DFT results

Formula & Symmetry & Functional & Result \\
\hline
InPuO₄ (indium plutonium oxide) & Cmmm & r²SCAN shifted to the HSE06 gap & refractive index at long wavelengths 2.21; electronic permittivity 4.90; refractive index at 589 nm 2.34; birefringence at long wavelengths 0.344; birefringence at 589 nm 0.468; onset of direct absorption at 1 per μm 2.56 eV \\
Ba2AlH7 & C2/c & r²SCAN shifted to the HSE06 gap & refractive index at long wavelengths 1.96; electronic permittivity 3.85; refractive index at 589 nm 2.03; birefringence at long wavelengths 0.034; birefringence at 589 nm 0.041; Abbe number 19 \\
CsNa₂Pb₂Br₇ (cesium sodium lead bromide) & I4/mmm & r²SCAN shifted to the HSE06 gap with spin–orbit coupling & refractive index at long wavelengths 2.14; electronic permittivity 4.58; refractive index at 589 nm 2.39; birefringence at long wavelengths 0.111; birefringence at 589 nm 0.190; onset of direct absorption at 1 per μm 1.62 eV \\
SrBe2Si2O7 & Pmn21 & r²SCAN shifted to the HSE06 gap & refractive index at long wavelengths 1.65; electronic permittivity 2.72; refractive index at 589 nm 1.66; birefringence at long wavelengths 0.011; birefringence at 589 nm 0.011; Abbe number 80 \\
Tl₂CsBrF₂ & P2₁/m & r²SCAN+rVV10 shifted to the HSE06 gap & refractive index at long wavelengths 1.92; electronic permittivity 3.70; refractive index at 589 nm 2.00; birefringence at long wavelengths 0.072; birefringence at 589 nm 0.090; Abbe number 18 \\
Tl₂SnB₂O₆ & R-3m & r²SCAN+rVV10 shifted to the HSE06 gap & refractive index at long wavelengths 1.98; electronic permittivity 3.93; refractive index at 589 nm 2.03; birefringence at long wavelengths 0.097; birefringence at 589 nm 0.108; Abbe number 29 \\
C12H32Br2CuO10 & P-1 & r²SCAN+rVV10 shifted to the HSE06 gap & refractive index at long wavelengths 1.59; electronic permittivity 2.54; refractive index at 589 nm 1.61; birefringence at long wavelengths 0.093; birefringence at 589 nm 0.115; Abbe number 35 \\
Sr₃SbBr₃ & Pm-3m & r²SCAN+rVV10 shifted to the HSE06 gap & refractive index at long wavelengths 2.10; electronic permittivity 4.40; refractive index at 589 nm 2.37; onset of direct absorption at 1 per μm 2.24 eV; calculated onset above band gap 0.00 eV; onset of direct absorption at 10 per μm 2.67 eV \\